{"formula": "cubic Mn-Pt-Cu-Al compound MnPtCuAl (110) surface", "sg": "F-43m", "case": "film 10.6 angstroms in thickness", "xc": "LDA", "magnetization M [μ_B/atom]": 0.93}